First-principles data

A neutral vacancy on the Pt sublattice (9-fold site) in lanthanum platinum antimonide (LaPt<sub>3</sub>Sb) (space group I4mm, #107) (25-atom host supercell) was studied in optPBE-vdW, where its average DOS within approximately ±0.4 eV of the Fermi level equals 0.584 states/eV per atom.
Within PET-MAD-S 1.6 (machine-learned potential), chalcopyrite CdSb<sub>2</sub>Sn is found to have an elastic stiffness c44 of 25.34 GPa, a Poisson's ratio ν<sub>H</sub> in the Hill approximation of 0.304, a speed of sound (longitudinal, polycrystalline) of 3.463 km/s, a S-wave velocity of the polycrystalline material of 1.836 km/s and a θ<sub>D</sub> from the mean sound velocity of 187.0 K.
Within rVV10, Ca2HfThBr12 (space group Pmm2) is found to have an atomic volume of 28.7 Å³/atom.
Hf<sub>2</sub>MoS<sub>4</sub>Te<sub>4</sub>W (space group Cm, #8) was studied in rev-vdW-DF2, where its crystal density equals 7.576 g/cm3, its average nearest-neighbor distance ⟨d<sub>NN</sub>⟩ equals 2.590 Å, its lattice parameter a equals 27.18 Å, its b equals 3.494 Å, its unit-cell parameter c equals 6.034 Å and its cell angle beta (conventional cell) equals 102.7 °.
Within r2SCAN, a (100) slab of GeNiPt<sub>5</sub>Si<sub>2</sub> (space group I-4m2, #119) (7.8 Å thick) is found to have an electron work function of 5.03 eV.
A (10-10) slab of intermetallic Mg<sub>3</sub>IrCu<sub>2</sub> (space group P-3m1, #164) (7.6 Å thick) was studied in PBEsol (remark: doubtful), where its average DOS within approximately ±0.2 eV of the Fermi level equals 0.353 states/eV per atom.
Within PBEsol+SOC, the (110) surface of SrLaCoH6 (space group F-43m) (10.3 Å film) is found to have a surface energy of 0.85 J/m².
Within r2SCAN, a (001) slab of cobalt gallium selenide (Co<sub>4</sub>GaSe<sub>8</sub>) (space group F-43m, #216) (10.0 Å thick) is found to have an electron work function of 5.39 eV.
Lu substituting for Cd in CdO (space group Fm-3m) (25% Lu) was studied in PBEsol, where its average DOS within approximately ±0.4 eV of the Fermi level equals 0.109 states/eV per atom.
Within PBEsol, LaPdGeN (space group P4/nmm) is found to have an average DOS within approximately ±0.2 eV of the Fermi level of 0.383 states/eV per atom, a modulus of rigidity (Hill average) of 51.09 GPa, a polycrystalline Young's modulus (Hill) of 135.8 GPa, an elastic stiffness c11 of 156.6 GPa, an elastic stiffness c12 of 112.3 GPa and an elastic stiffness c13 of 104.3 GPa.
Within N12, Sn substituting for Ga in Ta5GaSi2 (space group Fmmm) (1 in 4) (remark: doubtful: it includes the strain energy of another functional's geometry) is found to have a substitution energy of 0.83 eV.
Within r2SCAN, a (100) slab of intermetallic BaZn<sub>2</sub>AlSn (space group I4mm, #107) (11.5 Å thick) is found to have a surface energy of 0.77 J/m².
Within HSE06, Na2LiScCl6 (space group R3) is found to have a calculated maximum bandgap in the neighbourhood of the Fermi energy of 5.619 eV and a calculated HOMO-LUMO energy gap ΔE<sub>HL</sub> of 5.619 eV.
Within HSE06, a neutral vacancy on the Rh sublattice (next to 1 Al and 11 Rh) in intermetallic Rh<sub>8</sub>Al (space group I4/mmm, #139) (27-atom cell, Rh-rich growth conditions) (remark: doubtful: it includes the strain energy of another functional's geometry) is found to have a ΔE<sub>f</sub> of 1.96 eV.
Within HSE06, Al on the Pb site (site 3 of 3) in Cd<sub>4</sub>Pb<sub>3</sub>S<sub>5</sub>Se<sub>2</sub> (space group P1, #1) (sublattice concentration 1/6) is found to have a calculated maximum bandgap in the neighbourhood of the Fermi energy of 1.179 eV and a calculated HOMO-LUMO energy gap ΔE<sub>HL</sub> of 0.000 eV.
intermetallic Mo<sub>3</sub>Ni (space group Pm-3n, #223) was studied in PET-OMat-S (machine-learned potential), where its modulus of rigidity (Hill average) equals 84.99 GPa, its polycrystalline Young's modulus (Hill) equals 227.8 GPa, its elastic stiffness c11 equals 395.5 GPa, its elastic stiffness c12 equals 159.4 GPa, its elastic stiffness c44 equals 68.05 GPa and its highest Gamma-point phonon wavenumber of the calculated cell equals 286.2 1/cm.